Simulation summary

When Ti2HfCN2(010) (space group Imm2) (slab thickness = 4.3 Å) is calculated with r2SCAN, the electron work function is 2.58 eV.